DFT results

ωB97M-V/SMD//B3LYP-D4 gives the transition state in the aqueous cleavage of the Ge-H bond of GeH(GeH3)2-H (a cluster model of germanium) by water (helped by HF) (3 further explicit waters, etchant at 1 mol/L, direct path with no adduct; at this point: Ge-O forms, Ge-H breaks and H transfer) a Wiberg bond order between the central Ge and the leaving H of 0.27, a q_IAO(central Ge) of 0.39 e, a q_IAO(leaving H) of -0.17 e and a WBI(Ge–O, forming) of 0.33.

optB88-vdW//rev-vdW-DF2 predicts that SiH2I2 adsorbed on Si-terminated TiSi(210) (axes b < c < a) (remark: the same calculation in rev-vdW-DF2 missed its lab check on binding energies; some starts fell apart, so it may be short-lived) has a harmonic ΔG_ads at 200 °C, 10 Pa of -0.71 eV, a harmonic ΔG_ads at 300 °C, 10 Pa of -0.45 eV and a harmonic ΔG_ads at 400 °C, 10 Pa of -0.19 eV.

DFT-r2SCAN gives a Ga atom (bonded to 4 O; 2.64 Å from the defect) at interstitial H (charge -1; as H on metal; nearest metals Ga at 1.6 Å, Ga at 2.6 Å, In at 2.7 Å, Zn at 2.9 Å and Ga at 3.0 Å) in amorphous InGaZnO4 (remark: not checked against measurements; a learned potential made the glass; usually not the lowest form at this charge; without the cell's charged background, about 0.2 eV higher per unit of positive charge; with the core hole its sign may differ) a Ga 1s binding energy shift in the initial-state approximation, relative to the Ga mean in the pristine film of 0.08 eV and an initial-state ΔBE(Ga 1s) vs. the same atom without the defect of -0.08 eV.

transition-state theory on r²SCAN+rVV10 predicts that bis(tert-butylimido)bis(dimethylamido)molybdenum adsorbed on a full inhibitor layer of acetylacetone (enol) (bound by Hacac → C5H7O2* + ½ H2; 3.4 per nm²), less one molecule per cell, on bare TiN(100) surface (1.78 nm² surface unit cell, gas-phase pressure of 10 Pa) (remark: not checked against measurements; with estimated vibrations) has a base-10 logarithm of the equilibrium fractional coverage of the intact adsorbate at 250 °C, without reactions of -8.6.

r²SCAN+rVV10 predicts that B3-type Al0.67Sc0.33N with Y at 16.7% cation-site occupancy (0 GPa, Al24Sc16Y8N48 quasirandom supercell, single configuration) has a cell volume per cation of 25.53 Å^3.

transition-state theory on HSE06-D3(BJ)//r²SCAN+rVV10 predicts that the reaction O-H* + HfCp(OMe)3 → O-Hf(C5H5)(OMe)2* + MeOH (HfCp(OMe)3 = (cyclopentadienyl)trimethoxohafnium) at a full inhibitor layer of (dimethylamino)trimethylsilane (bound by SiMe3(NMe2) + H* → SiC3H9* + C2H7N; 2.8 per nm²), less one molecule per cell, on amorphous SiO2 with 4.1 OH per 100 Å² of surface (1.45 nm² surface unit cell, gas-phase pressure of 10 Pa) (remark: not checked against measurements; one patch of a glass that a learned potential made; the slab has a lower form; with estimated vibrations) has an Arrhenius activation energy for reaction from the adsorbed state (250 °C) of 0.10 eV, a log10 of the surface reaction rate constant relative to the adsorbed state, k in s⁻¹, T = 250 °C of 8.3, a log10 of the backward rate constant (s⁻¹) at 250 °C of 7.7, an activation energy from the local Arrhenius slope for gaseous product desorption at 250 °C of 0.44 eV, a lg(k_des/s⁻¹) for gaseous product desorption, T = 250 °C of 12.6 and a log10 of the fraction of impinging molecules that react at 250 °C of -3.8.

rev-vdW-DF2 gives Ru(OH)(ads) on Ru(10-11) (remark: this method missed its lab check) an E_f [reference phases: Ru(s), H2O(g), H2(g)] of -0.15 eV.

r²SCAN+rVV10//rev-vdW-DF2 gives surface-bound CN on the (0001) facet of cobalt (in-plane cell area 0.85 nm²) (remark: not checked against measurements; its magnetic state may differ from rev-vdW-DF2's) an adlayer energy of formation normalized per adsorbate, 3.5 adsorbates per nm², reference gases CH4, NH3 and H2 of 2.15 eV, an adlayer energy of formation normalized per adsorbate, 4.7 adsorbates per nm², reference gases CH4, NH3 and H2 of 2.21 eV, an adlayer energy of formation normalized per adsorbate, 8.2 adsorbates per nm², reference gases CH4, NH3 and H2 of 2.61 eV and an adlayer energy of formation normalized per adsorbate, 9.4 adsorbates per nm², reference gases CH4, NH3 and H2 of 2.82 eV.

DFT-r2SCAN gives the H_i–Mg_B center in h-BN (experimental lattice parameters, charge state 0, Cs symmetry) a bond length r(H–N) in the defect centre of 1.022 Å, a H···A distance (A = nearest acceptor faced by the defect H, here N) of 2.179 Å and a net μ_spin of 0 μ_B.

DD-RSH-CAM predicts that a Ru_Hf center in monoclinic HfO2 has a ZPL position for electron capture by a center of charge 0 of 3.52 eV, a Franck-Condon shift dFC for capture of an electron by a center of charge 0 of 0.94 eV, a ⟨ħω⟩ (e⁻ capture, initial q = 0) of 79 meV, a lower limit on the Huang–Rhys factor for electron capture by a center of charge 0 of 11.8, a classical barrier for electron capture by multiphonon emission at a center of charge 0 of 1.77 eV and a vertical emission energy for radiative electron capture by the 0 state of 2.58 eV.

transition-state theory on r²SCAN+rVV10 gives the reaction Mo(CO)6 → Mo(CO)5* + CO* at a full inhibitor layer of 1,2,4-triazole (bound by triazole → C2H3N3*; 2.6 per nm²) on Mo (110), bare (1.54 nm² surface unit cell, gas-phase pressure of 10 Pa) (remark: not checked against measurements; from a constrained structure, not a true saddle; other bonds change too; the inhibitors move aside, over an unknown barrier; the top may be a constrained point on the way into the layer; with estimated vibrations) a lg(r_net / s⁻¹) per site, competing pathways excluded, T = 150 °C of 3.7, a lg(r_net / s⁻¹) per site, competing pathways excluded, T = 250 °C of 2.8 and a lg(r_net / s⁻¹) per site, competing pathways excluded, T = 350 °C of 2.1.

r²SCAN molecular dynamics gives the recoil ejection of Al from the surface of pristine NiAl(110) (kick along the outward normal to the Al atom, which has 6 Al-Ni and 4 Al-Al bonds to the surface and is outermost, 0.92 nm² cell at 0 K, one trajectory after a recoil of 6.623 eV) an outward z-displacement of Al at time 7.91 fs of 0.54 Å, an outward z-displacement of Al at time 16.28 fs of 1.07 Å, an outward z-displacement of Al at time 23.92 fs of 1.52 Å, an outward z-displacement of Al at time 34.25 fs of 2.05 Å, an outward z-displacement of Al at time 46.12 fs of 2.59 Å and an outward z-displacement of Al at time 57.36 fs of 3.03 Å.

r²SCAN+rVV10 with HSE06 band edges gives a Zn_W center in tungstenite (WS2) (P6_3/mmc) (best-case growth conditions for incorporation, μ_Zn = -1.95 eV and μ_W = -2.74 eV with the elemental standard states as zero) (remark: an unsure finite-size correction; not checked against measurements) a defect formation energy ΔHD,q (q = -3, EF = EV) of 7.36 eV.

DD-PBE0 on HSE06 geometries gives a S_Si center in Si-I (charge +1, spin 1/2, about C3v symmetry, nucleus: Si with 4 Si at 2.35 to 2.37 Å, 3.77 Å from the atom with the most spin, mean of 6 alike) a spin density integrated over the atom's Voronoi cell of 0.010 electrons.

DFT-r2SCAN predicts that a Si dangling bond (backed by two Si and one Ge, a centre of the Pb family) near the interface of SiO2/Si0.75Ge0.25(001) interface with the Si0.75Ge0.25 strained to Si (0.9 Å into the Si0.75Ge0.25 from interface 1, total charge 0, reaction: Si-H + H′2 → Si-H′ + HH′) (remark: one path at one site in one model; the same calculation in HSE06 missed its lab check) has a forward reaction barrier of 2.50 eV, an Ea,rev of 2.40 eV and an energy change of the reaction (products minus reactants) of 0.10 eV.

harmonic transition-state theory on r²SCAN+rVV10//rev-vdW-DF2 gives the dissociation of adsorbed Nb(CH3O)5 into adsorbed Nb(CH3O)4 and CH3O on the Si-terminated NbSi2(10-12) surface (remark: the same calculation in rev-vdW-DF2 missed its lab check on barriers; the saddle has no imaginary mode on a rigid slab) a log10 of the forward rate coefficient in s⁻¹ at 200 °C of 12.1, a log10 of the forward rate coefficient in s⁻¹ at 300 °C of 12.3, a log10 of the forward rate coefficient in s⁻¹ at 400 °C of 12.4, a log10(k_rev/s⁻¹) at 300 °C, per site at unit coverages of 7.0 and a log10 of the reactive sticking probability at 300 °C of 0.0.

r²SCAN ΔSCF on r²SCAN+rVV10 geometries predicts that an I atom (bonded to 3 Rh of the surface; one of 2 alike) of reacted SiH2I2 (split into SiH (on Rh), H (on Rh) and 2 × I (on Rh)) on bare (111)-oriented rhodium surface (surface concentration Γ = 1.01 nm⁻²) (remark: its lab check passed, but had no case like this; other products may be lower) has an I 3d5/2 binding energy (referenced to the Fermi level, calibrated to one measured line) of 619.71 eV.

DFT-r2SCAN gives β-Ga2O3 (C2/m) with Sc on 1.67% of the Ga sites (6.3×10²⁰ cm⁻³) (periodic array of neutral dopants, site beside 6 O, at the undoped r2SCAN lattice, no spin-orbit coupling) (remark: not checked against measurements) a no. of free carriers per dopant (host conduction or valence band) of 0.00.

DFT-r2SCAN gives interstitial H in amorphous In-Ga-Sn-Zn oxide (In:Ga:Sn:Zn = 2:1:1:2) (q = -1, d(H–In) = 1.75 Å, d_min(H···O) = 2.54 Å) (remark: a learned potential made the glass; this method's wavenumbers just missed their lab check) a highest-frequency H vibrational mode (harmonic) of 1675 1/cm and a Bader net charge on hydrogen of -0.39 e.

transition-state theory with Eckart tunneling on ωB97M-V//ωB97X-D3(BJ) gives the gas-phase reaction Al(CH3)3 + Si(OCH3)(OSiH3)3 → Al(CH3O)(CH3)2 + Si(CH3)(OSiH3)3 (second reactant: a molecular model of a methoxy group; surface modeled: silica) (remark: not checked against measurements) a log10 of the fraction of collisions leading to reaction at 100 °C (high-pressure limit) of -11.2, a log10 of the fraction of collisions leading to reaction at 200 °C (high-pressure limit) of -10.4, a log10 of the fraction of collisions leading to reaction at 300 °C (high-pressure limit) of -9.9 and a log10 of the fraction of collisions leading to reaction at 400 °C (high-pressure limit) of -9.5.

optB88-vdW//rev-vdW-DF2 predicts that the reaction COH* → OH* + C* on Al/Ir-terminated IrAl(110) (remark: the same calculation in rev-vdW-DF2 missed its lab check) has an activation energy from the adsorbed reactant of 0.87 eV.

r²SCAN+rVV10 gives a 6-atom Rh cluster on bare TiC(100) (lowest flat-lying form) (remark: the program warned about an electronic state) a shortest intracluster Rh–Rh distance of 2.56 Å, a shortest distance to a surface C atom of 1.92 Å, a qB(cluster) of -0.97 e, a Hirshfeld net spin population N↑ − N↓ of the cluster of 0.0 μ_B and an energy to detach the cluster from the support with its shape held frozen (positive if bound) of 16.31 eV.

CCSD(T) with measured sublimation enthalpies and rev-vdW-DF2's formation energy of the solid gives the overall reaction Ti(C6H6)2 (g) + Si2H6 (g) → TiSi2 (s) + 2C6H6 (g) + 3H2 (g) a change in enthalpy on reaction, ΔH, at 298 K of -2.21 eV.

HSE06 on r²SCAN geometries gives an In atom (bonded to 4 O at 2.04 to 2.10 Å) in amorphous In-Ga-Zn oxide (In:Ga:Zn = 4:2:3) (defect-free, quenched sample 6) (remark: such values missed their lab check, which had only other elements; a learned potential made the glass) a C_Q(¹¹⁵In) of 182 MHz.

DFT-r2SCAN predicts that an In atom (with a share of the trapped electrons; neighbours O at 2.11, 2.21, 2.31 and 2.52 Å; nearest metal Ga at 2.56 Å; 3.98 Å from the defect) at interstitial H (charge -1; as a hydroxyl; nearest metals Ga at 2.5 Å, In at 2.7 Å, Ga at 2.8 Å, In at 3.0 Å and Zn at 3.1 Å) in a-In–Ga–Zn–O with cation ratio In:Ga:Zn = 1:1:2 (remark: not checked against measurements; a learned potential made the glass; the structure isn't a minimum in HSE06; metals trap two of the electrons, and in HSE06 such forms are almost never as stable as charge +1; includes a lasting rearrangement of the glass; without the cell's charged background, about 0.2 eV higher per unit of positive charge; with the core hole its sign may differ) has an In 1s binding energy shift in the initial-state approximation, relative to the In mean in the pristine film of 0.56 eV and an initial-state ΔBE(In 1s) vs. the same atom without the defect of 0.57 eV.

transition-state theory on PBEsol with r²SCAN+rVV10's prefactor predicts that one Ir adatom on Ir(111) with substitutional Ag at x = 0.25 in the first atomic layer (remark: not checked against measurements; the added element's arrangement is assumed; the prefactor is assumed, and may be tenfold off) has a surface exchange rate per path for the adatom at 25 °C of 2.7e-10 s⁻¹, a surface exchange rate per path for the adatom at 100 °C of 7.4e-06 s⁻¹, a surface exchange rate per path for the adatom at 250 °C of 0.83 s⁻¹ and a surface exchange rate per path for the adatom at 400 °C of 530 s⁻¹.

ωB97M-V//ωB97X-D3(BJ) gives the gas-phase dissociation Cu(acac)2 → Cu(acac) + acac (acac: acetylacetonato) (remark: not checked against measurements) a dissociation energy at 0 K of 3.02 eV.

DFT-r2SCAN predicts that a Ga_Ba center in tetragonal BaTiO3 (P4mm) (remark: the perfect host is probably unstable at 0 K; this charge state isn't settled) has a shortest Ga–O bond length, q = +1 of 1.90 Å, a magnitude of the Ga displacement from its lattice site for defect charge +1 of 1.30 Å, a shortest Ga–O bond length, q = 0 of 2.04 Å and a magnitude of the Ga displacement from its lattice site for defect charge 0 of 0.99 Å.

r²SCAN+rVV10 gives w-Ga0.75Sc0.25N:B with B at 8.33% of cation sites (fully relaxed, single Ga32Sc12B4N48 SQS, single domain) (remark: not checked against measurements) a piezoelectric constant e33 of 1.57 C/m², a piezoelectric constant e31 of -0.43 C/m², a piezoelectric constant e15 of -0.27 C/m² and a piezoelectric stress constant e31,f of a clamped thin film of -1.10 C/m².

ωB97M-V/SMD//B3LYP-D4 with no outer waters predicts that the reaction of [Ru(NH3)4(H2O)2]²⁺ with NH3 in water to give [Ru(NH3)5(H2O)]²⁺ and H2O (remark: this method missed its lab check; the method's mean absolute error on like measurements is 8.1 log units) has a log K for binding at 25 °C of 6.4 and a ΔG° of reaction at 25 °C of -36.6 kJ mol⁻¹.

rev-vdW-DF2 gives a single Mn adatom on θ-TaN(0001), with a full layer of NH in the places of the next N (remark: an idealized termination) a nearest N neighbor distance in the transition-state geometry of the most favorable hop of 2.05 Å, a height above the topmost atom of the clean surface at the saddle point of the lowest-barrier hop of 0.46 Å, a Bader charge at the saddle point for the most favorable hop of 0.71 e and an adatom local spin magnetic moment, magnitude, by Hirshfeld analysis at the saddle of the minimum-barrier hop of 4.91 μ_B.

harmonic transition-state theory on r²SCAN+rVV10//rev-vdW-DF2 gives the surface reaction SiOH* → OH* + Si* on the Si-terminated Mo5Si3(110) surface (remark: the same calculation in rev-vdW-DF2 missed its lab check on barriers) a log10 of the forward rate coefficient in s⁻¹ at 200 °C of 0.0, a log10 of the forward rate coefficient in s⁻¹ at 300 °C of 2.2, a log10 of the forward rate coefficient in s⁻¹ at 400 °C of 3.8 and a log10(k_rev/s⁻¹) at 300 °C, per site at unit coverages of 6.3.